{"compound": "ordered Hf0.5Ti0.5O2", "space_group": "P-421m", "system": "(100) facet, 4.8 Å film", "method": "SevenNet-0 (machine-learned potential)", "specific surface energy [J/m²]": 0.84}
{"compound": "GaAl2AsSb2", "space_group": "Imm2", "system": "(010) facet, 6.4 Å film", "method": "GGA-PBE", "remark": "doubtful: it includes the strain energy of another functional's geometry", "specific surface energy [J/m²]": 0.60}
{"compound": "CoCu2", "space_group": "I4/mmm", "method": "revPBE", "electronic density of states near the Fermi level (within about 0.2 eV) [states/eV per atom]": 0.760, "avg. Fermi velocity vF [10⁵ m/s]": 3.756, "spin polarisation near the Fermi level [%]": -60.73, "largest local magnetic moment (spin contribution) [μB]": 1.605}
{"compound": "orthorhombic NiGe", "space_group": "Pnma", "method": "GGA-PBEsol", "electronic density of states near the Fermi level (within about 0.4 eV) [states/eV per atom]": 0.299}
{"compound": "ordered ZnS0.5Se0.5", "space_group": "C2", "method": "PET-OMAD-S+D3(BJ) (machine-learned potential)", "volume [A^3/atom]": 20.1}
{"compound": "ordered AlP0.5Sb0.5", "space_group": "R3m", "system": "(11-20) facet, 14.4 Å film", "method": "HSE", "E_vac − E_VBM [eV]": 5.20}
{"compound": "Li3In", "space_group": "Fm-3m", "method": "GGA-PBEsol", "lattice constant a [Å]": 6.588}
{"compound": "ThCd2", "space_group": "P6/mmm", "system": "(11-20) facet, 12.6 Å film", "method": "r²SCAN", "work function [eV]": 3.94}
{"compound": "CaCdC2O6", "space_group": "P21/c", "method": "GGA-PBE", "remark": "doubtful", "reciprocal of the direction-averaged inverse hole effective mass [mₑ]": 3.318}
{"compound": "NaBiSeS", "space_group": "I41md", "method": "PBEsol+D3(BJ)", "remark": "doubtful: it includes the strain energy of another functional's geometry", "mixing energy relative to NaBiS2 and NaBiSe2 in the I41/amd structure [meV per atom]": 9.810}
{"compound": "CaAl2Si2", "system": "film with its surfaces parallel to the (11-20) planes, about 8 Å thick, with Mg for the outermost Ca", "method": "HSE", "electron affinity [eV]": 4.01}
{"compound": "ordered CoGe0.25Si0.75", "space_group": "R3", "system": "Pt_Co (next to 6 Co, 1 Ge and 6 Si), 6.25% Pt", "method": "GGA-PBEsol", "lattice constant a [Å]": 6.283, "c-axis lattice parameter [Å]": 7.776, "doped-site bond distance d_avg, averaged over the 13 nearest neighbours [Å]": 2.614, "ΔV/V (per-atom volumes) [%]": 1.995}
{"compound": "zinc-blende AlAs", "space_group": "F-43m", "system": "(110) surface, 4.1 Å film", "method": "GGA-PBE", "E_vac − E_VBM [eV]": 5.62, "experiment": "AlAs (F-43m): ionisation energy 6 eV"}
{"compound": "chalcopyrite ZnGeAs2", "system": "(110) facet, 4.0 Å film", "method": "LDA", "electron affinity [eV]": 4.58, "experiment": "ZnGeAs2 (chalcopyrite, I-42d): electron affinity 4.2 eV"}
{"compound": "NbSe2Br2", "space_group": "P-1", "system": "nanosheet, 1 layer", "method": "LDA", "E_vac − E_VBM [eV]": 5.44}
{"compound": "ordered Ba0.5Sr0.5Hf0.5Zr0.5O3", "space_group": "Cm", "method": "GGA-PBEsol", "average high-frequency dielectric constant": 4.699, "long-wavelength refractive index n∞ averaged over polarisation directions": 2.168}
{"compound": "Pt4Pd", "space_group": "C2/m", "system": "(100) facet, 8.0 Å film", "method": "r²SCAN", "work function [eV]": 5.54}
{"compound": "TaNbCP", "space_group": "P-6m2", "system": "(11-20) facet, 4.0 Å film", "method": "SevenNet-l3i5 (machine-learned potential)", "remark": "doubtful: the cells may differ in a second way, such as a distortion that only some of them made, so their differences needn't come from the stated change", "specific surface energy [J/m²]": 1.04}
{"compound": "ordered W0.25Mo0.75Te2", "space_group": "P-6m2", "system": "Se_Te (site 2 of 4), 1 in 24", "method": "rev-vdW-DF2", "remark": "doubtful: it includes the strain energy of another functional's geometry", "substitutional energy [eV]": -0.61}
{"compound": "Na4TiSnO6", "space_group": "C2", "method": "GGA-PBEsol", "mean interatomic distance between titanium and its 6 nearest neighbouring atoms [Å]": 2.000, "mean interatomic distance between tin and its 6 nearest neighbouring atoms [Å]": 2.098}
{"compound": "ordered Mg0.75Zn0.25SiO3", "space_group": "C2", "method": "GGA-PBEsol", "average high-frequency dielectric constant": 2.935, "long-wavelength refractive index n∞ averaged over polarisation directions": 1.713}
{"compound": "Cd3SSeTe", "space_group": "Cm", "system": "(010) surface, 4.4 Å film", "method": "LDA", "electron affinity [eV]": 3.91}
{"compound": "ordered Si0.5Sn0.5", "space_group": "Imm2", "system": "(010) facet, 11.1 Å film, hydrogen-capped", "method": "HSE", "calculated energy gap [eV]": 1.37}
{"compound": "BaAgBi", "space_group": "P63/mmc", "system": "(11-20) facet, 4.9 Å film", "method": "GGA-PBEsol", "specific surface energy [J/m²]": 0.64}
{"compound": "PbSi3", "space_group": "R3m", "method": "GGA-PBEsol", "lattice constant a [Å]": 4.078, "c-axis lattice parameter [Å]": 20.24}
{"compound": "AuSn2In2", "space_group": "C2", "system": "Li_Au (site 1 of 2), 1 in 6", "method": "MACE-MPA-0 (machine-learned potential)", "substitutional energy [eV]": 0.31}
{"compound": "WN", "space_group": "P63mc", "system": "(10-10) surface, 7.6 Å film", "method": "GGA-PBE", "electronic density of states near the Fermi level (within about 0.4 eV) [states/eV per atom]": 0.593}
{"compound": "LiBC5", "space_group": "Amm2", "system": "(010) facet, 3.8 Å film", "method": "GGA-PBEsol", "work function [eV]": 5.68}
{"compound": "MoCrC2", "space_group": "P63/mmc", "system": "vanadium on the molybdenum site, 1 in 8", "method": "LDA", "remark": "doubtful: it includes the strain energy of another functional's geometry", "substitutional energy [eV]": -0.40}
{"compound": "BiSbI2Br4", "system": "nanosheet", "method": "GLLB-SC", "calculated energy gap [eV]": 3.97}
{"compound": "InScGa2O6", "space_group": "R3", "method": "MACE-MPA-0 (machine-learned potential)", "formation energy [eV atom⁻¹]": -2.31}
{"compound": "TaWMoS6", "system": "P substituting for S (next to 1 Ta and 2 W) in a sheet, 1 in 30", "method": "GGA-PBEsol", "electronic density of states near the Fermi level (within about 0.4 eV) [states/eV per atom]": 0.348}